Simulation summary

At the HSE06@PBE level, monoclinic ordered Ga₀.₂Al₀.₈P (space group No. 8) shows a computed lowest direct bandgap of 2.818 eV.

At the DFT-LDA level, HfFeNO (space group R3m) shows a density of states within about 0.2 eV of the Fermi energy of 0.518 states/eV per atom, a mean magnitude of the group velocity on the Fermi surface of 1.932 10⁵ m/s, a spin polarisation in the vicinity of the Fermi level of -99.97 % and a largest on-site spin moment of 2.855 μ_B.

According to DFT (r2SCAN), VNbO4 (space group Cmmm) (+3.6% biaxial strain in the (001) plane) has a magnetization M of 0.30 Bohr magnetons per atom.

At the DFT (r2SCAN) level, monoclinic HfWO₅ (space group No. 5) (+1.2% (100) biaxial strain) shows a longest W bond length in the first coordination shell of 2.127 Å and a perpendicular strain ε⊥ along the (100) normal of -0.554 %.